First-principles data

Formula & Symmetry & Case & Theory & Remark & Result \\
\hline
WTiMo2Te8 & Imm2 & - & LDA & - & mean density of states in a window of roughly ±0.4 eV centred on EF 0.459 states/eV per atom \\
MgHf4TiNi6 & Imm2 & -1% isotropic strain within the (001) plane & r²SCAN & - & mean density of states in a window of roughly ±0.4 eV centred on EF 0.700 states/eV per atom; energy difference ΔE with respect to the unstrained lattice 1.970 meV/atom; average in-plane stress (tensile positive) -1.943 GPa \\
InCdBi & Pnma & - & TM & doubtful & mean density of states in a window of roughly ±0.4 eV centred on EF 0.446 states/eV per atom \\
Ti4Mn3Fe & I4/mmm & ordering with I4/mmm symmetry, 42% of pairs unlike & mBEEF & - & mean density of states in a window of roughly ±0.4 eV centred on EF 1.085 states/eV per atom \\
Sr4Ru2CoNiSi4 & P1 & - & HSE & - & mean density of states in a window of roughly ±0.4 eV centred on EF 0.457 states/eV per atom \\
Ti5Ni6Al & Immm & on the lattice of Ti5Ru6Al & GGA-PBEsol & - & mean density of states in a window of roughly ±0.4 eV centred on EF 1.065 states/eV per atom; GH 37.46 GPa; VRH Young's modulus 101.2 GPa; Hill-averaged Poisson ratio 0.351; vL (polycrystal) 5.166 km s⁻¹; transverse sound velocity vt of the polycrystalline aggregate 2.473 km s⁻¹ \\
In5GaAs2Sb4 & Pm & - & r²SCAN & doubtful & mean density of states in a window of roughly ±0.4 eV centred on EF 0.451 states/eV per atom \\
IrCoSi4 & R-3m & - & r²SCAN & - & mean density of states in a window of roughly ±0.4 eV centred on EF 0.320 states/eV per atom \\
Sc3Co2Ga & P4/mmm & FM state & WC & - & mean density of states in a window of roughly ±0.4 eV centred on EF 0.558 states/eV per atom; DOS spin polarization near EF 12.19 %; maximum site-projected spin moment 0.516 μ_B \\
Zr3WSe8 & R-3m & - & TM & - & mean density of states in a window of roughly ±0.4 eV centred on EF 0.447 states/eV per atom \\
NbW2Mo8 & C2/m & -0.8% isotropic strain within the (010) plane & HSE & - & mean density of states in a window of roughly ±0.4 eV centred on EF 0.398 states/eV per atom; energy difference ΔE with respect to the unstrained lattice 3.784 meV/atom; average in-plane stress (tensile positive) -4.879 GPa \\
V2Ta3Nb2C7 & R3m & - & SG4 & - & mean density of states in a window of roughly ±0.4 eV centred on EF 0.399 states/eV per atom \\
CrPt2Ag & P4/mmm & - & PBEsol+SOC & - & mean density of states in a window of roughly ±0.4 eV centred on EF 0.676 states/eV per atom; maximum site-projected spin moment 2.258 μ_B; maximum on-site orbital magnetic moment (absolute value) 0.025 μ_B \\
Rh8Li3ZnGe4 & I4/mmm & - & GAM & - & mean density of states in a window of roughly ±0.4 eV centred on EF 0.294 states/eV per atom \\
Mg4Pd2GaAl & P-62m & - & MS-B86bl & doubtful: the k-mesh, or the interpolation on it, may be too coarse & mean density of states in a window of roughly ±0.4 eV centred on EF 0.285 states/eV per atom \\
La2Pd3PtAgGa3 & Cm & -1% isotropic strain within the (001) plane & r²SCAN & doubtful: it relaxed to a cell whose proportions differ from the given one's by over 8% & mean density of states in a window of roughly ±0.4 eV centred on EF 0.558 states/eV per atom; energy difference ΔE with respect to the unstrained lattice 1.120 meV/atom; average in-plane stress (tensile positive) -0.565 GPa \\